Simulation summary

With DFT (r2SCAN), we obtain for orthorhombic CaY3Ga2 in Pmc21 an elastic shear modulus of 29.3 GPa, a tensile modulus of 73.5 GPa, a Poisson ratio of 0.26, a mass per unit volume of 4.74 g cm⁻³, a bulk modulus (K) of 48.5 GPa and an A^U of 0.61.